- H(ads) on Ru(10-15) precovered by 1,3-cyclohexadiene at 1.2 molecules per nm², 1.69 nm² cell, chd: 1,3-cyclohexadiene: optB88-vdW//rev-vdW-DF2 (remark: the same calculation in rev-vdW-DF2 missed its lab check on clean surfaces; the clean surface's cell may differ in width) E<sub>ads</sub> − E<sub>ads</sub>(clean surface), positive if weaker 0.04 eV